Calculated properties

formula; space group; system; experiment; theory; result
In2Ge2O7; Fd-3m; -; In2Ge2O7 (C2/m): band gap 4.43 eV; SCAN; calculated bandgap energy 1.97 eV
tetragonal CoNi2Ga; #123; -2% uniaxial strain along [001]; -; r2SCAN; "cell parameter a 3.639 Å; c-axis lattice parameter 3.409 Å; mass per unit volume 9.051 g/cc; mean nearest-neighbour distance 2.493 Å; minimum distance from Ni to its nearest neighbors 2.493 Å; longest Ni–neighbour distance in the first coordination sphere 2.573 Å"
Ca2CdNSb; P4/mmm; -; -; HSE06; compression modulus 67 GPa
tetragonal HfTa2WO10; #99; +5.4% shear strain between [110] and [001]; -; HSE06; "calculated direct gap E_g,dir 3.433 eV; strain energy 3.183 meV per atom; stress in shear 1.376 GPa"